| formula | system | theory | remark | QCC C_Q for Zn-67 [MHz] |
|---|---|---|---|---|
| amorphous phase of InGaZnO4 (3 K/ps quench) | Zn atom (bonded to 4 O at 1.92 to 1.95 Å), melt-quench model no. 5, without defects | HSE06 on r²SCAN geometries | such values missed their lab check; a learned potential made the glass | 12.4 |
| amorphous indium gallium zinc oxide with an atomic ratio of In:Ga:Zn = 1:1:4 | Zn atom (bonded to 4 O; 3.70 Å from the defect) at interstitial H (charge -1; as a hydroxyl; nearest metals Zn at 2.3 Å, In at 2.6 Å, Ga at 2.7 Å, In at 2.8 Å and Ga at 2.8 Å) | LAK on r²SCAN geometries | such values missed their lab check; a learned potential made the glass; it may ionize in a larger cell; metals trap two of the electrons, and in HSE06 such forms are almost never as stable as charge +1 | 20.3 |